{"compound": "CdCl2-type cobalt chloride", "system": "isolated sheet, 3 monolayers", "method": "mTASK", "ionisation energy [eV]": 6.69}
{"compound": "V3W5", "space_group": "No. 123", "method": "r2SCAN+SOC", "near-Fermi-level density of states (DOS, window half-width ≈ 0.2 eV) [states/eV per atom]": 0.524}
{"compound": "CaHI (calcium hydride iodide)", "system": "isolated sheet", "method": "DFT-HSE06", "CBM depth below vacuum [eV]": 2.30}
{"compound": "C3NH5Br", "system": "isolated sheet", "method": "HSEsol", "ionisation energy [eV]": 7.54}